Computed values

Within DFT (PBEsol), the (001) face of ordered Hf<sub>0.2</sub>Ti<sub>0.8</sub>N (I4/m) (8.7 Å film) is found to have a WF of 2.6 eV.